Simulation summary

Formula, Symmetry, Theory, Remark, Highest phonon wavenumber at q = 0 (without LO–TO splitting) [cm^-1]
Sc8PdCu2, C2/m, PBEsol, without LO-TO splitting, 269
Rh3Co7, Amm2, PBEsol, without LO-TO splitting, 280
AgAu4, "C2/m, #12", EAM (force field), doubtful; without LO-TO splitting, 141
Y2MgTe4, "C2/m, #12", PET-OMat-S (machine-learned potential), without LO-TO splitting, 227
PdRh2Mg6, "P-3m1, #164", PBEsol, without LO-TO splitting, 332
AgV4S8, "I-4m2, #119", PBEsol, without LO-TO splitting, 412
Co3Y2Ge, "P63/mmc, #194", PET-OMat-S (machine-learned potential), without LO-TO splitting, 226
RhMnTiHf, "P4mm, #99", PBEsol, without LO-TO splitting, 322
Bi4SnSc5, "I4/m, #87", PET-MAD-S 1.6 (machine-learned potential), without LO-TO splitting, 203
FePt3Cu2, Cmmm, r²SCAN, without LO-TO splitting, 244
CoNiCu6, P3m1, SevenNet-l3i5 (machine-learned potential), without LO-TO splitting, 275
AuNbTi, "P4/nmm, #129", PBEsol, without LO-TO splitting, 252
Ni5Mn, "Cmmm, #65", MEAM (force field), without LO-TO splitting, 317
Ni3PtFeMn, "P4mm, #99", MACE-MPA-0 (machine-learned potential), without LO-TO splitting, 245
ordered Cd0.8Hg0.2S, "Imm2, #44", Stillinger-Weber (force field), without LO-TO splitting, 378
AuPtCa2, "P21/m, #11", PBEsol, without LO-TO splitting, 213